Simulation summary

| formula | symmetry | theory | result |
|---|---|---|---|
| UAsSe | P4/nmm | r2SCAN | mean Bader basin volume V_Bader of U 20.4 Å3; mean Bader basin volume V_Bader of As 22.2 Å3; mean Bader basin volume V_Bader of Se 26.8 Å3 |
| Ca2Ag2Ga | C2/m | r2SCAN | mean Bader basin volume V_Bader of Ca 15.8 Å3; mean Bader basin volume V_Bader of Ag 32.8 Å3; mean Bader basin volume V_Bader of Ga 24.2 Å3 |
| Ba10Al3Ge7 | P63/mcm | r2SCAN | mean Bader basin volume V_Bader of Ba 32.1 Å3; mean Bader basin volume V_Bader of Al 17.7 Å3; mean Bader basin volume V_Bader of Ge 44.6 Å3 |
| TlInS | P21/m, No. 11 | r2SCAN+rVV10 | mean Bader basin volume V_Bader of Tl 31.9 Å3; mean Bader basin volume V_Bader of In 24.0 Å3; mean Bader basin volume V_Bader of S 27.3 Å3 |
| Y2CuAu3Al4 | P-4m2, No. 115 | r2SCAN | mean Bader basin volume V_Bader of Y 16.3 Å3; mean Bader basin volume V_Bader of Cu 19.9 Å3; mean Bader basin volume V_Bader of Au 33.8 Å3; mean Bader basin volume V_Bader of Al 8.8 Å3 |
| C4H6CdClN3O3S | P-1 | r2SCAN+rVV10 | mean Bader basin volume V_Bader of Cl 30.3 Å3 |
| K(HF)(H2PO4) | P21/c, No. 14 | r2SCAN | mean Bader basin volume V_Bader of K 19.9 Å3; mean Bader basin volume V_Bader of H 1.2 Å3; mean Bader basin volume V_Bader of P 2.8 Å3; mean Bader basin volume V_Bader of O 17.0 Å3; mean Bader basin volume V_Bader of F 18.1 Å3 |
| K3LiPa2S6 | C2/m | r2SCAN+rVV10 | mean Bader basin volume V_Bader of K 20.9 Å3; mean Bader basin volume V_Bader of Li 4.4 Å3; mean Bader basin volume V_Bader of Pa 20.4 Å3; mean Bader basin volume V_Bader of S 34.2 Å3 |
| CaYbInSe4 | Pnma | r2SCAN+rVV10 | mean Bader basin volume V_Bader of Ca 14.1 Å3; mean Bader basin volume V_Bader of Yb 15.4 Å3; mean Bader basin volume V_Bader of In 21.1 Å3; mean Bader basin volume V_Bader of Se 37.8 Å3 |
| SrCaOTe | P4/nmm, No. 129 | r2SCAN | mean Bader basin volume V_Bader of Sr 19.4 Å3; mean Bader basin volume V_Bader of Ca 13.3 Å3; mean Bader basin volume V_Bader of O 17.1 Å3; mean Bader basin volume V_Bader of Te 50.3 Å3 |
| Au2ZnAl | P4mm, No. 99 | r2SCAN | mean Bader basin volume V_Bader of Au 23.1 Å3; mean Bader basin volume V_Bader of Zn 12.1 Å3; mean Bader basin volume V_Bader of Al 7.3 Å3 |
| ScPdPt6 | P4/mmm, No. 123 | r2SCAN | mean Bader basin volume V_Bader of Sc 8.9 Å3; mean Bader basin volume V_Bader of Pd 13.8 Å3; mean Bader basin volume V_Bader of Pt 16.8 Å3 |
| Y2AgIn2 | P4/mbm | r2SCAN | mean Bader basin volume V_Bader of Y 18.7 Å3; mean Bader basin volume V_Bader of Ag 29.2 Å3; mean Bader basin volume V_Bader of In 30.6 Å3 |
| Pb4MnSb3O13 | Cm, No. 8 | r2SCAN+U | mean Bader basin volume V_Bader of Pb 21.1 Å3; mean Bader basin volume V_Bader of Mn 8.1 Å3; mean Bader basin volume V_Bader of Sb 9.0 Å3; mean Bader basin volume V_Bader of O 13.2 Å3 |
| Zr5In2Ge2 | Cmce, No. 64 | r2SCAN | mean Bader basin volume V_Bader of Zr 17.0 Å3; mean Bader basin volume V_Bader of In 30.6 Å3; mean Bader basin volume V_Bader of Ge 23.4 Å3 |
| Hf3GeC2 | P63/mmc, No. 194 | r2SCAN | mean Bader basin volume V_Bader of Hf 12.4 Å3; mean Bader basin volume V_Bader of Ge 23.4 Å3; mean Bader basin volume V_Bader of C 14.0 Å3 |
| CaAu2Bi2 | P21/m, No. 11 | r2SCAN+rVV10 | mean Bader basin volume V_Bader of Ca 15.3 Å3; mean Bader basin volume V_Bader of Au 27.7 Å3; mean Bader basin volume V_Bader of Bi 31.5 Å3 |
| Pd2Au3Bi2 | P-1, No. 2 | r2SCAN | mean Bader basin volume V_Bader of Pd 17.7 Å3; mean Bader basin volume V_Bader of Au 21.0 Å3; mean Bader basin volume V_Bader of Bi 22.4 Å3 |
| PrCuSi | P63/mmc, No. 194 | r2SCAN | mean Bader basin volume V_Bader of Pr 20.8 Å3; mean Bader basin volume V_Bader of Cu 17.6 Å3; mean Bader basin volume V_Bader of Si 23.8 Å3 |
| Cs2LiNd(BO3)2 | Pbcm | r2SCAN | mean Bader basin volume V_Bader of Cs 31.7 Å3; mean Bader basin volume V_Bader of Li 3.0 Å3; mean Bader basin volume V_Bader of Nd 17.0 Å3; mean Bader basin volume V_Bader of B 1.6 Å3; mean Bader basin volume V_Bader of O 16.6 Å3 |
| C16H12N8S2 | P-1 | r2SCAN+rVV10 | mean Bader basin volume V_Bader of C 9.7 Å3; mean Bader basin volume V_Bader of H 5.6 Å3; mean Bader basin volume V_Bader of N 14.2 Å3; mean Bader basin volume V_Bader of S 23.2 Å3 |
| CdSe | P63/m, No. 176 | r2SCAN+rVV10 | mean Bader basin volume V_Bader of Cd 22.9 Å3; mean Bader basin volume V_Bader of Se 37.2 Å3 |
| Sc4CuAu3 | R-3m, No. 166 | r2SCAN | mean Bader basin volume V_Bader of Sc 11.1 Å3; mean Bader basin volume V_Bader of Cu 20.9 Å3; mean Bader basin volume V_Bader of Au 28.5 Å3 |
| Au6Zn3Ga | P21/m, No. 11 | r2SCAN | mean Bader basin volume V_Bader of Au 19.8 Å3; mean Bader basin volume V_Bader of Zn 11.6 Å3; mean Bader basin volume V_Bader of Ga 13.0 Å3 |